Computed values

rhombohedral NaLaZr$_{2}$O$_{6}$ (R3) | DD-r2SCANH | theoretical bandgap energy 6.33 eV